AgMnTe₃ (space group R3̄) was studied in r2SCAN+SOC, where its Ag orbital moment for magnetization along the c axis equals 0.005 μ_B, its Te orbital moment for magnetization along the c axis equals 0.032 μ_B and its orbital moment μL of Te for spins parallel to the a axis equals 0.028 μ_B.

Within r2SCAN+SOC, Co₂ZnGa (space group P4/mmm) is found to have a μ_orb of Co (spins ∥ b) of 0.054 μ_B.

MoF₄ (space group Fmmm) was studied in r2SCAN+SOC, where its Mo orbital moment for magnetization along the c axis equals -0.190 μ_B and its orbital moment μL of Mo for spins parallel to the a axis equals -0.075 μ_B.

Sc₄ZrCo₅ (space group P4/mmm) was studied in r2SCAN+SOC, where its Zr orbital moment for magnetization along the c axis equals -0.015 μ_B and its orbital moment μL of Zr for spins parallel to the a axis equals -0.013 μ_B.

MnPS₃ (space group C2/m) was studied in r2SCAN+SOC, where its Mn orbital moment for magnetization along [0.52 0 1] equals 0.005 μ_B and its μ_orb of Mn (spins ∥ b) equals 0.006 μ_B.

Sr2Co3 (space group P-3m1) was studied in r2SCAN+SOC, where its Sr orbital moment for magnetization along the c axis equals 0.000 μ_B and its orbital moment μL of Sr for spins parallel to the a axis equals -0.003 μ_B.

Within r2SCAN+SOC, Rb₃CaMn₂F₉ (space group P3̄m1) is found to have a Mn orbital moment for magnetization along the c axis of 0.002 μ_B and an orbital moment μL of Mn for spins parallel to the a axis of 0.002 μ_B.

Within r2SCAN+SOC, Sr₃Cr₂NbO₉ (space group P3̄m1) is found to have a Cr orbital moment for magnetization along [1 0.54 −0.44] of -0.048 μ_B and a Cr orbital moment for magnetization along [0.42 1 0.52] of -0.036 μ_B.

Within r2SCAN+SOC, Ti2CrNiIr2Al2 (space group P-4m2) is found to have a Ti orbital moment for magnetization along the c axis of -0.014 μ_B, a Cr orbital moment for magnetization along the c axis of 0.044 μ_B, a Ni orbital moment for magnetization along the c axis of 0.026 μ_B, an orbital moment μL of Cr for spins parallel to the a axis of 0.046 μ_B and an orbital moment μL of Ni for spins parallel to the a axis of 0.027 μ_B.

Ba₃GdInS₆ (space group R3̄c) was studied in r2SCAN+SOC, where its Gd orbital moment for magnetization along the c axis equals 0.013 μ_B and its orbital moment μL of Gd for spins parallel to the a axis equals 0.019 μ_B.

MgCoIrGa (space group F4̄3m) was studied in r2SCAN+SOC, where its orbital magnetic moment of cobalt with spins along [1 1̄ 1] equals 0.027 μ_B, its orbital magnetic moment of iridium with spins along [1 1̄ 1] equals 0.016 μ_B, its orbital magnetic moment of cobalt with spins along [110] equals 0.023 μ_B and its orbital magnetic moment of iridium with spins along [110] equals -0.002 μ_B.

Within r2SCAN+SOC, BaLaMnS₄ (space group Cmcm) is found to have a μ_orb of La (spins ∥ b) of -0.001 μ_B, a μ_orb of Mn (spins ∥ b) of 0.005 μ_B, a La orbital moment for magnetization along the c axis of -0.002 μ_B and a Mn orbital moment for magnetization along the c axis of 0.004 μ_B.

VPd₆Cu (space group P4/mmm) was studied in r2SCAN+SOC, where its V orbital moment for magnetization along the c axis equals 0.021 μ_B and its orbital moment μL of V for spins parallel to the a axis equals 0.022 μ_B.

Within r2SCAN+SOC, FeNi₄Zn (space group C2/m) is found to have a Fe orbital moment for magnetization along [1 0 0.53] of 0.057 μ_B and a μ_orb of Fe (spins ∥ b) of 0.046 μ_B.

CrMn2CoN (space group P4/mmm) was studied in r2SCAN+SOC, where its orbital moment μL of N for spins parallel to the a axis equals 0.000 μ_B.

AgFeF4 (space group Pmna) was studied in r2SCAN+SOC, where its μ_orb of Fe (spins ∥ b) equals 0.012 μ_B and its Fe orbital moment for magnetization along the c axis equals 0.012 μ_B.